crystal	space group	system	theory	workfunction [eV]
rhombohedral KTiO2	R-3m, no. 166	(10-14)-oriented surface	PBE	1.92